Compound; Symmetry; Case; Functional; Remark; Result
Si₀.₅Ge₀.₅(100)(2×1) surface with one chlorine atom bonded to each end of every dimer; -; "C atom (bonded to H and 2 C; one of 5 alike) of intact adsorbed aniline, θ = 0.82 nm⁻²"; r2SCAN on r2SCAN+rVV10 geometries; one random arrangement of the alloy; "Bader charge of C (ground state) 0.04 e; Bader charge of C (with the core hole, counting its charge) -1.22 e; adsorbate's gain of Bader electrons with the core hole (which overstates the charge transfer) 0.13; range of the initial-state C 1s shifts over the like atoms (highest less lowest) 0.18 eV"
4H-carborundum; -; C-Ti pair (Cᵢ–Ti_Si), polytype 4H, defect charge -2, positions: Si (4-fold C coordination, 1.88-1.89 Å) and C (4-fold Si coordination, 1.88-1.90 Å); DFT-r2SCAN; -; "Bader charge of C (one atom 1.0 Å from the defect's centre) -1.72 e; Bader charge of C (one atom 1.4 Å from the defect's centre) -1.72 e; Bader charge of C (one atom 2.3 Å from the defect's centre) -2.60 e; Bader charge of Si (one atom 2.3 Å from the defect's centre) 2.79 e; Bader charge of Si (one atom 2.4 Å from the defect's centre) 2.75 e; Bader charge of C (one atom 2.6 Å from the defect's centre) -2.59 e"
bare, unpassivated (110) In₀.₅Ga₀.₅As; -; "C atom (bonded to H and 2 C; one of 3 alike) of intact adsorbed pyridine, θ = 0.69 nm⁻²"; r2SCAN on r2SCAN+rVV10 geometries; the alloy is an ordered stand-in; "Bader charge of C (ground state) 0.02 e; range of the initial-state C 1s shifts over the like atoms (highest less lowest) 0.27 eV"
clean (111) surface of aluminum; -; "C atom (in C12H10Co2O6; bonded to 3 H and C; one of 3 alike) of reacted dicobalt hexacarbonyl tert-butylacetylene (rearranged), θ = 0.91 nm⁻²"; r2SCAN on r2SCAN+rVV10 geometries; other products may be lower; "Bader charge of C (ground state) 0.02 e; range of the initial-state C 1s shifts over the like atoms (highest less lowest) 0.08 eV"
α-SiO₂(0001) (quartz) with 9.7 geminal Si–OH groups per nm²; -; "C atom (in C2H6In; bonded to 3 H and In; one of 2 alike) of the adsorbed product of the step O-H* + InMe3 → O-InMe2* + CH4, θ = 0.70 nm⁻²"; r2SCAN on r2SCAN+rVV10 geometries; the product may have lower forms; "Bader charge of C (ground state) -0.37 e; Bader charge of C (with the core hole, counting its charge) -1.19 e; adsorbate's gain of Bader electrons with the core hole (which overstates the charge transfer) 0.11"
(0001)-oriented α-Al₂O₃ with its surface hydroxylated to 15.3 bridging OH per nm²; -; "C atom (in a molecule with no bond to the surface; bonded to 3 H and C; one of 2 alike) of intact adsorbed Hf(MeCp)2Me(OMe), θ = 0.73 nm⁻²"; r2SCAN on r2SCAN+rVV10 geometries; -; "Bader charge of C (ground state) 0.03 e; Bader charge of C (with the core hole, counting its charge) -1.12 e; adsorbate's gain of Bader electrons with the core hole (which overstates the charge transfer) 0.05; range of the initial-state C 1s shifts over the like atoms (highest less lowest) 0.22 eV"
niobium subnitride (Nb₂N); P-31m; V_Nb–C complex, 5 Nb and 2 N around the carbon atom; DFT-r2SCAN; -; "Bader charge of C -1.56 e; Bader volume of C 11.8 Å³"
adsorbate-free CoSi₂(111) cut to expose an intact Si-Co-Si sandwich layer; -; "C atom (in CH3; bonded to 3 H, and to Si of the surface) of reacted InMe3 (split into CH3In (on Co and Si), CH3 (on Co and Si) and CH3 (on Si)), θ = 0.91 nm⁻²"; r2SCAN on r2SCAN+rVV10 geometries; other products may be lower; "Bader charge of C (ground state) -0.67 e; Bader charge of C (with the core hole, counting its charge) -1.37 e; adsorbate's gain of Bader electrons with the core hole (which overstates the charge transfer) 0.48"